Calculated properties

An O atom (bonded to 1 In and 2 Ga; 3.21 Å from the defect) at an O vacancy holding one H (charge +1; as H on metal; the missing O was bonded to 2 In, 1 Ga and 1 Zn; nearest metals Ga at 1.8 Å, In at 2.2 Å, In at 2.3 Å, Zn at 2.4 Å and In at 3.6 Å) in amorphous InGaZnO<sub>4</sub> cooled from the melt at 270 K/ps was studied in DFT (r2SCAN) (remark: such values missed their lab check; a learned potential made the glass), where its C_Q(¹⁷O) equals 4.67 MHz and its asymmetry η<sub>Q</sub> of the quadrupole coupling tensor equals 0.59.